First-principles data

Within ωB97M-V//ωB97X-D3(BJ), the gas-phase dissociation RuCp(CO)⁻ → RuCp⁻ + CO (remark: not checked against measurements; a ground state's spin is unsure) is found to have a dissociation energy D_0 of 2.76 eV.
Within ωB97M-V//ωB97X-D3(BJ), the gas-phase dissociation ReO3(NH2)⁺ → ReO3⁺ + NH2 (remark: not checked against measurements) is found to have a dissociation energy D_0 of 3.80 eV.
Within ωB97M-V//ωB97X-D3(BJ), the gas-phase dissociation Zn(OSiMe3)⁺ (rearranged) → Zn + OSiMe3⁺ (rearranged) (remark: not checked against measurements) is found to have a dissociation energy D_0 of 1.88 eV.
Within ωB97M-V//ωB97X-D3(BJ), the dissociation of SiH2Cl2⁻ into SiHCl2⁻ and H in the gas phase (remark: not checked against measurements) is found to have a dissociation energy D_0 of 1.73 eV.
Within ωB97M-V//ωB97X-D3(BJ), the gas-phase dissociation ScCl2I⁺ → ScClI + Cl⁺ (remark: not checked against measurements) is found to have a dissociation energy D_0 of 8.32 eV.
removal of one neutral chlorine atom from AlCl(PH3)⁺ in vacuum to leave Al(PH3)⁺ was studied in ωB97M-V//ωB97X-D3(BJ) (remark: not checked against measurements), where its dissociation energy D_0 equals 2.58 eV.
Within ωB97M-V//ωB97X-D3(BJ), NO neutral loss (Co(CO)(NO)⁻ → Co(CO)⁻, gas phase) (remark: not checked against measurements; spin-contaminated) is found to have a dissociation energy D_0 of 2.78 eV.
the gas-phase dissociation Ti(OtBu)2⁻ → Ti(OtBu)⁻ + OtBu was studied in ωB97M-V//ωB97X-D3(BJ) (remark: not checked against measurements), where its dissociation energy D_0 equals 4.89 eV.
the dissociation of AlBr3(C2H4)⁻ into AlBr2(C2H4)⁻ and Br in the gas phase was studied in ωB97M-V//ωB97X-D3(BJ) (remark: not checked against measurements), where its dissociation energy D_0 equals 3.37 eV.
Within ωB97M-V//ωB97X-D3(BJ), the dissociation of PtH2⁻ into PtH⁻ and H in the gas phase (remark: not checked against measurements) is found to have a dissociation energy D_0 of 2.66 eV.
Within ωB97M-V//ωB97X-D3(BJ), the gas-phase dissociation GeMe4⁺ → GeMe3⁺ + CH3 (remark: not checked against measurements) is found to have a dissociation energy D_0 of 0.69 eV.
the gas-phase fragmentation [FeF(CO)2]⁺ → [FeF(CO)]⁺ + CO was studied in ωB97M-V//ωB97X-D3(BJ) (remark: not checked against measurements), where its dissociation energy D_0 equals 1.09 eV.
Within ωB97M-V//ωB97X-D3(BJ), the gas-phase dissociation Al(CH2Ph)Cl2⁻ → Al(CH2Ph)Cl + Cl⁻ (remark: not checked against measurements) is found to have a dissociation energy D_0 of 2.49 eV.
Within ωB97M-V//ωB97X-D3(BJ), the gas-phase dissociation ReO2F⁻ → ReOF⁻ + O (remark: not checked against measurements) is found to have a dissociation energy D_0 of 6.73 eV.
the gas-phase dissociation ZnHCl⁺ → ZnCl⁺ + H was studied in ωB97M-V//ωB97X-D3(BJ) (remark: not checked against measurements), where its dissociation energy D_0 equals 0.99 eV.
gas-phase bond cleavage in C6F12O⁺ yielding neutral F and a rearranged isomer of CF3CF2C(O)C(CF3)2⁺ (parent molecule: perfluoro(2-methyl-3-pentanone)) was studied in ωB97M-V//ωB97X-D3(BJ) (remark: not checked against measurements), where its dissociation energy D_0 equals 1.42 eV.